Computed values

amorphous Ga-Zn oxide (Ga:Zn = 1:5), Zn atom (with a share of the trapped electrons; neighbours O at 1.92 and 2.15 Å; nearest metal Zn at 2.45 Å; 2.73 Å from the defect) at interstitial H (charge -1; as a hydroxyl; nearest metals Ga at 2.4 Å, Zn at 2.6 Å, Zn at 2.7 Å, Zn at 2.8 Å and Zn at 2.8 Å)
functional: r2SCAN ΔSCF
remark: not checked against measurements; a learned potential made the glass; metals trap two of the electrons, and in HSE06 such forms are almost never as stable as charge +1; includes a lasting rearrangement of the glass; without the cell's charged background, about 0.2 eV higher per unit of positive charge
core-level Zn 2p binding-energy shift (relative to its element's mean in the defect-free film): 0.10 eV